- a free-standing (210) film of 12 cation layers cut from antipolar orthorhombic (Pbca) Hf0.5Zr0.5O2, indexed on a 10.0 × 5.2 × 5.1 Å cell, Hf and Zr in alternate planes, bare: r²SCAN+rVV10 (remark: not checked against measurements) average bond length of 2-fold coordinated O at the surface with the higher vacuum level 1.99 angstrom, average net Bader charge of O with 2 cation neighbors at the face with the higher E_vac -1.26 e, average bond length of 3-fold coordinated O at the surface with the higher vacuum level 2.11 angstrom, average net Bader charge of O with 3 cation neighbors at the face with the higher E_vac -1.31 e
- a free-standing (001) film of 3 cation layers cut from polar orthorhombic (Pca21) HfO2, polar axis c, bare: r²SCAN+rVV10 (remark: not checked against measurements; it may have no barrier to the lower form; only metastable) mean cation–O bond length for 2-coordinate O on the negatively polarized surface 1.95 angstrom, average Bader charge of 2-fold cation-coordinated oxygen at the negatively polarized surface -1.19 e, mean cation–O bond length for 3-coordinate O on the negatively polarized surface 2.17 angstrom, average Bader charge of 3-fold cation-coordinated oxygen at the negatively polarized surface -1.33 e